Simulation summary

According to r2SCAN+rVV10, glassy Ag6Ge11Te40Se43 (remark: a learned potential made the glass) has a gravimetric density of 5.320 g/cm^3, a Young's modulus of 20.2 GPa, an average coordination number of 2.64, an avg. bond length of 2.617 Å and a ΔE_form of 0.00844 eV per atom. At the r2SCAN+rVV10 level, glassy Sb17Te83 (remark: a learned potential made the glass) shows a gravimetric density of 5.822 g/cm^3, a Young's modulus of 20.3 GPa, an average coordination number of 2.49, an avg. bond length of 2.892 Å and a ΔE_form of 0.0739 eV per atom. According to r2SCAN+rVV10, glassy Ge25As24Te51 (remark: a learned potential made the glass) has a gravimetric density of 5.267 g/cm^3, a Young's modulus of 23.1 GPa, an average coordination number of 2.77, an avg. bond length of 2.613 Å and a ΔE_form of 0.0692 eV per atom. At the r2SCAN+rVV10 level, glassy 75HfO2·25Al2O3 (remark: a learned potential made the glass) shows a gravimetric density of 7.509 g/cm^3, a Young's modulus of 156 GPa, an average coordination number of the cations of 5.78, an avg. bond length of 2.015 Å and a ΔE_form of -3.53 eV per atom. According to r²SCAN, amorphous Fe54Co28Hf18 (remark: a learned potential made the glass) has a gravimetric density of 9.856 g/cm^3, an average coordination number of 12.5, an avg. bond length of 2.662 Å and a ΔE_form of -0.00916 eV per atom. At the r2SCAN+rVV10 level, glassy Si0.8Ca0.2O0.826N0.649 (remark: a learned potential made the glass) shows a gravimetric density of 2.804 g/cm^3, a Young's modulus of 129 GPa, an average coordination number of the cations of 4.42, an avg. bond length of 1.898 Å and a ΔE_form of -2.17 eV per atom. According to r2SCAN+rVV10, glassy 32.1Ta2O5·17.2Al2O3·26.9ZrO2·23.9HfO2 (remark: a learned potential made the glass) has a gravimetric density of 6.810 g/cm^3, a Young's modulus of 116 GPa, an average coordination number of the cations of 5.74, an avg. bond length of 1.998 Å and a ΔE_form of -3.28 eV per atom. At the r2SCAN+rVV10 level, glassy 33.9Nb2O5·23.6Ta2O5·42.5TiO2 (remark: a learned potential made the glass) shows a gravimetric density of 5.185 g/cm^3, a Young's modulus of 80.8 GPa, an average coordination number of the cations of 5.53, an avg. bond length of 1.946 Å and a ΔE_form of -3.00 eV per atom. At the r²SCAN level, melt-quenched amorphous Co68Nb9B23 (remark: a learned potential made the glass) shows a gravimetric density of 8.326 g/cm^3, an avg. bond length of 2.430 Å and a ΔE_form of -0.0266 eV per atom. At the r2SCAN+rVV10 level, glassy Sb5Se95 (remark: a learned potential made the glass) shows a gravimetric density of 4.295 g/cm^3, a Young's modulus of 11.7 GPa, an average coordination number of 2.07, an avg. bond length of 2.402 Å and a ΔE_form of 0.0658 eV per atom. At the r2SCAN+rVV10 level, glassy 49.3Al2O3·37.3HfO2·13.4MgO (remark: a learned potential made the glass) shows a gravimetric density of 5.109 g/cm^3, a Young's modulus of 148 GPa, an average coordination number of the cations of 5.03, an avg. bond length of 1.917 Å and a ΔE_form of -3.33 eV per atom. At the r2SCAN+rVV10 level, glassy 86SiO2·14MgO (remark: a learned potential made the glass) shows a gravimetric density of 2.323 g/cm^3, a Young's modulus of 68.2 GPa, an average coordination number of the cations of 4.06, an avg. bond length of 1.681 Å and a ΔE_form of -2.95 eV per atom.